monoclinic In5Zn2ZrHf3 (Pm) by rVV10 (remark: doubtful: it includes the strain energy of another functional's geometry) -> energy of mixing from Zr4Zn2In5 and Hf4Zn2In5 in the P2/m structure 2.359 meV/atom